DFT results

HSE06-D3(BJ)//r²SCAN+rVV10 predicts that the reaction O-H* + Ni(dmamp)2 → O-Ni(dmamp)* + Hdmamp (first ligand exchange; dmamp = 1-dimethylamino-2-methyl-2-propoxo) on silanol-terminated SiO₂(101) in the α-cristobalite structure, α_OH = 4.9 OH/nm² (single silanols only) (1.63 nm² supercell) (remark: not checked against measurements) has an adsorption energy before reaction (negative if bound) of -1.88 eV, a reaction energy (from the separated reactants to the separated products) of -0.70 eV, a reaction energy (from the separated reactants to the adsorbed products, before desorption) of -1.77 eV and a desorption energy of the gaseous product of 1.07 eV.
HSE06-D3(BJ)//r²SCAN+rVV10 with a ωB97M-V cluster correction gives the etch step (*Ge)2(*GeF)GeF + Cl2(g) → (*Ge)2GeClF + *GeClF (Cl2 breaking the Ge-Ge dimer bond) on Ge(100)-(2×1):F with one F per dimer atom (cell area 1.28 nm²) (remark: not checked against measurements) an adsorption energy before reaction (negative if bound) of -0.20 eV and a reaction energy (from the separated reactants to the product) of -3.38 eV.